We ran r2SCAN ΔSCF on the point defect V_S in 2H-WS2 (2H polytype, at the measured lattice, charge 0, atom: S with 3 W at 2.37 Å, 3.2 Å from the defect) (remark: such values missed their lab check, which had only other elements) and found that its S 2p core-level binding energy shift from the defect-free crystal is -0.08 eV, its S 2p initial-state CLS vs. defect-free bulk is -0.11 eV and its screening contribution to the S 2p binding-energy shift with respect to the pristine crystal is 0.03 eV. We ran HSE06 ΔSCF on r2SCAN geometries on the Te_Si–S_Si center in Si (charge 0, atom: S with 3 Si at 2.31 Å, part of the defect) (remark: such values missed their lab check, which had only other elements; one k-point can split like atoms by about 0.3 eV; less sure, as charge may have moved towards the hole) and found that its S 2p XPS chemical shift vs. S on the Si site (q = 0) is -0.76 eV. We ran HSE06 ΔSCF on r2SCAN geometries on the O_i–S_Ge center in Ge (at the measured lattice, charge 0, atom: S with 3 Ge at 2.32 to 2.41 Å and 1 O at 2.91 Å, part of the defect) (remark: such values missed their lab check, which had only other elements; one k-point can split like atoms by about 0.3 eV) and found that its S 2p XPS chemical shift vs. S on the Ge site (q = 0) is -0.10 eV. We ran PBEsol ΔSCF on r2SCAN geometries on S on O's site next to interstitial F in α-quartz SiO2 in P3221 (charge -1, atom: S with 2 Si at 2.03 to 2.30 Å, part of the defect) (remark: such values missed their lab check, which had only other elements) and found that its S 2p XPS chemical shift vs. S on the O site (q = 0) is -2.12 eV. We ran PBEsol ΔSCF on r2SCAN geometries on the V_O–S_O center in ZnO (charge +2, atom: S with 4 Zn at 2.21 to 2.28 Å, part of the defect) (remark: such values missed their lab check, which had only other elements) and found that its S 2p XPS chemical shift vs. S on the O site (q = 0) is 0.98 eV.